- ZnAl₆₀Si₁₅ [I4], NM calculation: r2SCAN meta-GGA ρ_calc 2.95 g cm⁻³, energy of cohesion 3.64 eV atom⁻¹, DOS at EF 0.368 per eV per atom
- V3GaO [Cmcm]: r2SCAN meta-GGA ρ_calc 6.36 g cm⁻³, decomposition energy ΔEd (compound minus competing phases) 102 meV per atom, energy of cohesion 4.92 eV atom⁻¹, DOS at EF 0.21 per eV per atom
- α-Mg₃N₂: r2SCAN+rVV10 ρ_calc 2.75 g cm⁻³, decomposition energy ΔEd (compound minus competing phases) -375 meV per atom, energy of cohesion 3.97 eV atom⁻¹; vs observed: density = 2.705 g/cm³ (Mn2O3 type, X-ray), cohesive energy = 442.96 kcal/mol, or 3.8417 eV per atom (enthalpy of atomisation at 298.15 K)
- Hf₃SiO₈ [P4̄3m]: r2SCAN meta-GGA ρ_calc 9.20 g cm⁻³, decomposition energy ΔEd (compound minus competing phases) 69 meV per atom, energy of cohesion 7.43 eV atom⁻¹
- BiCuS [Pnma]: r2SCAN+rVV10 ρ_calc 7.21 g cm⁻³, decomposition energy ΔEd (compound minus competing phases) 94 meV per atom, energy of cohesion 3.41 eV atom⁻¹, DOS at EF 0.04 per eV per atom
- BaSrAg [Pbca]: r2SCAN meta-GGA ρ_calc 4.30 g cm⁻³, energy of cohesion 2.40 eV atom⁻¹
- Sr₂Hf₃S₈ [C2/m]: r2SCAN meta-GGA ρ_calc 4.83 g cm⁻³, decomposition energy ΔEd (compound minus competing phases) 13 meV per atom, energy of cohesion 5.58 eV atom⁻¹
- Cd₁₅AuO₈Te₈ [P1]: r2SCAN meta-GGA ρ_calc 6.58 g cm⁻³, decomposition energy ΔEd (compound minus competing phases) 170 meV per atom, energy of cohesion 2.60 eV atom⁻¹
- FeTaTe₃ [P2₁/m]: r2SCAN+rVV10 ρ_calc 7.69 g cm⁻³, decomposition energy ΔEd (compound minus competing phases) -9 meV per atom, energy of cohesion 4.46 eV atom⁻¹
- NiIn7V8O32 [C2/m]: HSE06 hybrid DFT ρ_calc 4.64 g cm⁻³, decomposition energy ΔEd (compound minus competing phases) 29 meV per atom
- LiZnGe [P6̄m2]: r2SCAN+rVV10 ρ_calc 5.05 g cm⁻³, decomposition energy ΔEd (compound minus competing phases) -8 meV per atom, energy of cohesion 2.72 eV atom⁻¹, DOS at EF 0.15 per eV per atom
- Sc₅S₂ [C2/c]: r2SCAN+rVV10 ρ_calc 3.42 g cm⁻³, decomposition energy ΔEd (compound minus competing phases) 93 meV per atom, energy of cohesion 5.03 eV atom⁻¹, DOS at EF 0.83 per eV per atom
- BiScSe3 [Pnma]: r2SCAN meta-GGA ρ_calc 5.99 g cm⁻³, decomposition energy ΔEd (compound minus competing phases) 16 meV per atom, energy of cohesion 3.96 eV atom⁻¹
- Zr₃SiC₂ [P6₃/mmc]: r2SCAN meta-GGA ρ_calc 5.93 g cm⁻³, decomposition energy ΔEd (compound minus competing phases) 76 meV per atom, energy of cohesion 7.08 eV atom⁻¹, DOS at EF 0.28 per eV per atom
- Sr₃CaV₁₂O₃₂ [C2/m]: r2SCAN+U ρ_calc 3.55 g cm⁻³, decomposition energy ΔEd (compound minus competing phases) 15 meV per atom
- PtICl [P1̄]: r2SCAN meta-GGA ρ_calc 6.35 g cm⁻³, energy of cohesion 3.11 eV atom⁻¹
- MgC₂S₂O₆F₆ [R3̄]: r2SCAN+rVV10 ρ_calc 2.50 g cm⁻³, decomposition energy ΔEd (compound minus competing phases) 144 meV per atom, energy of cohesion 4.50 eV atom⁻¹
- BaInP [Pnma]: r2SCAN+rVV10 ρ_calc 5.24 g cm⁻³, decomposition energy ΔEd (compound minus competing phases) -17 meV per atom, energy of cohesion 3.77 eV atom⁻¹, DOS at EF 0.05 per eV per atom
- KCuHf₂Se₅ [Cmcm]: r2SCAN meta-GGA ρ_calc 6.12 g cm⁻³, energy of cohesion 4.74 eV atom⁻¹
- La₃InO₆ [R3̄]: r2SCAN meta-GGA ρ_calc 6.17 g cm⁻³, decomposition energy ΔEd (compound minus competing phases) 31 meV per atom, energy of cohesion 6.32 eV atom⁻¹
- PdBi3 [Im-3]: r2SCAN meta-GGA ρ_calc 10.09 g cm⁻³, decomposition energy ΔEd (compound minus competing phases) 27 meV per atom, energy of cohesion 2.86 eV atom⁻¹, DOS at EF 0.50 per eV per atom
- LaTmO3 [Pnma]: r2SCAN meta-GGA ρ_calc 8.03 g cm⁻³, decomposition energy ΔEd (compound minus competing phases) -4 meV per atom
- rhombohedral BaTiO₃ [R3m]: r2SCAN+rVV10 ρ_calc 6.03 g cm⁻³, decomposition energy ΔEd (compound minus competing phases) -49 meV per atom, energy of cohesion 6.63 eV atom⁻¹; vs observed: BaTiO3 (phase not stated): density = 6.02 g/cm³ (with 0.45 wt% Fe2O3)
- V₆SiC₄ [Cmcm]: r2SCAN meta-GGA ρ_calc 5.67 g cm⁻³, decomposition energy ΔEd (compound minus competing phases) 43 meV per atom, energy of cohesion 6.36 eV atom⁻¹, DOS at EF 0.51 per eV per atom